DFT results

When MoMn2 (P63/mmc, No. 194) is calculated with DFT-r2SCAN, the largest spin moment within a sphere is 2.87 μB and the best other order less best altermagnet is -188 meV per magnetic atom.
When Rb2Ag2PuSe4 (C2/m, No. 12) is calculated with r2SCAN+rVV10, the largest spin moment within a sphere is 4.33 μB.
When CaLaCrTiO6 (Pc, No. 7) is calculated with r2SCAN+U, the largest spin moment within a sphere is 2.37 μB, the mean spin splitting in the top 1 eV of filled states is 0.013 eV, the mean spin splitting in the bottom 1 eV of empty states is 0.014 eV and the best other order less best altermagnet is -0.1 meV per magnetic atom.
We ran r2SCAN+U on RbMnPuBr6 (P-31c, No. 163) and found that its largest spin moment within a sphere is 4.81 μB.
We ran r2SCAN+U+rVV10 on KMnSnCl5 (C2/c, No. 15) and found that its largest spin moment within a sphere is 4.33 μB.
We ran r2SCAN+U on FeHfF6 (Immm, No. 71) and found that its largest spin moment within a sphere is 3.51 μB.
We ran r2SCAN+U on LiCrGeO4 (Imma, No. 74) and found that its largest spin moment within a sphere is 2.44 μB, its mean spin splitting in the top 1 eV of filled states is 0.022 eV, its mean spin splitting in the bottom 1 eV of empty states is 0.13 eV and its best other order less best altermagnet is -0.1 meV per magnetic atom.
We ran r2SCAN+U on CaNi2(P2O7)2 (P1, No. 1) and found that its largest spin moment within a sphere is 1.80 μB.
When Ta2Co2Au (P4/mbm, No. 127) is calculated with DFT-r2SCAN, the largest spin moment within a sphere is 0.92 μB, the mean spin splitting in the top 1 eV of filled states is 0.079 eV, the mean spin splitting in the bottom 1 eV of empty states is 0.077 eV and the best other order less best altermagnet is 7.4 meV per magnetic atom.
When ScVGe (I4/mmm, No. 139) is calculated with DFT-r2SCAN, the largest spin moment within a sphere is 1.81 μB and the best other order less best altermagnet is -18 meV per magnetic atom.
We ran DFT-r2SCAN on MnPd6Ag (P4/mmm, No. 123) and found that its largest spin moment within a sphere is 4.18 μB.
We ran DFT-r2SCAN on Mn5Rh6Ga (Immm, No. 71) and found that its largest spin moment within a sphere is 3.90 μB.
When Sr2YbNbO6 (P21/c) is calculated with DFT-r2SCAN, the largest spin moment within a sphere is 0.94 μB and the best other order less best altermagnet is -0.7 meV per magnetic atom.
We ran r2SCAN+U on Zn3MnF8 (Cm, No. 8) and found that its largest spin moment within a sphere is 4.10 μB.
We ran r2SCAN+U on Cr7(PO4)6 (P-1) and found that its largest spin moment within a sphere is 3.13 μB.
When CmPoCl (Pnma, No. 62) is calculated with r2SCAN+rVV10, the largest spin moment within a sphere is 6.80 μB and the best other order less best altermagnet is -0.7 meV per magnetic atom.